| Crystal | Symmetry | Functional | Magnetic moment per atom [μB/atom] |
|---|---|---|---|
| Cr2Ni2O8Sr | P1 | PBE+U | 0.46 |